DFT results

At the r²SCAN level, Ga substituting for Al in La3Al2 (P4/mbm) (12.5% Ga) shows a density of states within about 0.4 eV of the Fermi level of 1.092 states/eV per atom. According to optB88-vdW, Y substituting for Sc (next to 12 Ga) in Sc3Cu2Ga9 (Immm) (16.7% Y) has a density of states within about 0.4 eV of the Fermi level of 0.356 states/eV per atom. At the vdW-DF3-opt1 level, tetragonal Zr2TaAu2 (I4/mmm) shows a density of states within about 0.4 eV of the Fermi level of 0.924 states/eV per atom. According to HISS, Co substituting for Si in NiSi (Pmmn) (6.25% Co) (remark: doubtful: it relaxed to a cell whose proportions differ from the given one's by over 8%) has a density of states within about 0.4 eV of the Fermi level of 0.129 states/eV per atom, a spin polarisation near the Fermi level of 0.73 %, a net spin moment of the cell of 1.971 μB and a largest spin moment on one atom of 1.805 μB. At the r²SCAN level, Ta substituting for Zr (site 1 of 2) in Zr2WTi2C5 (R3m) (1 in 8) shows a density of states within about 0.4 eV of the Fermi level of 0.249 states/eV per atom. According to SOGGA11, a neutral Au monovacancy in tetragonal TiAu2Sn (P4/mmm) (32-atom simulation cell) has a density of states within about 0.4 eV of the Fermi level of 0.731 states/eV per atom. At the HSEsol level, Ni replacing Ge in orthorhombic LaZn2GaGe (Cmme) (1-in-6 replacement) shows a density of states within about 0.4 eV of the Fermi level of 0.228 states/eV per atom. According to HSE, O replacing C (5-fold site) in rhombohedral Ti2Al2Hf2C5 (R-3m) (1-in-15 replacement) has a density of states within about 0.4 eV of the Fermi level of 0.262 states/eV per atom. At the GGA-PBEsol level, a neutral In vacancy (next to 1 Ge and 2 In) in Ba3In4Ge2 (C2/m) (27-atom cell) shows a density of states within about 0.4 eV of the Fermi level of 0.415 states/eV per atom. According to HSE, hexagonal Nb2ZnAl3 (P6_3/mmc) has a density of states within about 0.4 eV of the Fermi level of 0.300 states/eV per atom. At the r²SCAN level, Pt2Sn3 (P63/mmc) shows a density of states within about 0.4 eV of the Fermi level of 0.308 states/eV per atom. According to rev-vdW-DF2, a neutral Al monovacancy (site 1 of 4) in monoclinic Sr3CaAl8 (Cm) (36-atom simulation cell) has a density of states within about 0.4 eV of the Fermi level of 0.503 states/eV per atom.